Computed values

[optB88-vdW//rev-vdW-DF2] SiH2CH3 adsorbed on Si-terminated CoSi2(111) precovered with 0.7 iPr-dad per nm², 1.49 nm² cell, iPr-dad: 1,4-diisopropyl-1,4-diazabutadiene (remark: the same calculation in rev-vdW-DF2 missed its lab check on clean surfaces): ΔE_f (vs. CH₄(g), SiH₄(g), H₂(g)) = -0.66 eV
[r²SCAN+rVV10] Sb_4 cluster on monolayer MoTe₂, most stable structure that is 3D or stands on the surface: closest Sb···Sb contact within the cluster = 2.82 angstrom, d_min(Te_surf) = 4.00 angstrom, q_B(cluster) = 0.04 e, Hirshfeld-partitioned net spin moment on the supported cluster = 0.0 μ_B, binding energy of the cluster to the surface, relative to the free cluster in the same frozen geometry (positive if bound) = 0.59 eV